Simulation summary

According to PBEsol, Zr2CN (space group P4/mmm) (-3% uniaxial strain along [001]) has a lowest Γ-point phonon frequency excluding acoustic modes (imaginary reported as negative) of 224.5 cm-1.
At the PET-OMAD-S (machine-learned potential) level, PdCd3 (space group Pm-3m) (-3% uniaxial strain along [001]) shows a lowest Γ-point phonon frequency excluding acoustic modes (imaginary reported as negative) of 91.69 cm-1.
At the PBEsol level, RbNbS3 (space group Amm2) shows a lowest Γ-point phonon frequency excluding acoustic modes (imaginary reported as negative) of 82.02 cm-1.
At the LDA level, BN (space group P-6m2) shows a lowest Γ-point phonon frequency excluding acoustic modes (imaginary reported as negative) of 61.72 cm-1.
At the PBEsol level, silver(I) sulfide (Ag2S) (space group Cmcm) (-0.5% biaxial strain in the (001) plane) shows a lowest Γ-point phonon frequency excluding acoustic modes (imaginary reported as negative) of 29.55 cm-1.
At the MACE-MPA-0 (machine-learned potential) level, HfZrPdP (space group P21/m) shows a lowest Γ-point phonon frequency excluding acoustic modes (imaginary reported as negative) of 76.53 cm-1.
According to PBEsol, rutile titania (space group P42/mnm) (-3% biaxial strain in the (001) plane) has a lowest Γ-point phonon frequency excluding acoustic modes (imaginary reported as negative) of 83.74 cm-1, a ⟨ε_∞⟩ of 8.092 and a static refractive index n(0) averaged over directions of 2.845. Experimentally, unstrained TiO2 (rutile, P42/mnm) has an electronic permittivity of 7.3 (square of refractive index) and a refractive index of 2.75 (mean index).
At the r2SCAN level, AgCo2 (space group P-3m1) shows a lowest Γ-point phonon frequency excluding acoustic modes (imaginary reported as negative) of 61.99 cm-1.